## RuSb₂O₆ (P4₂/mnm)
DFT-r2SCAN results
Curie temperature: 14 K
mean field temperature: 18 K
Curie Weiss temperature: 18 K
magnon bandwidth: 76 meV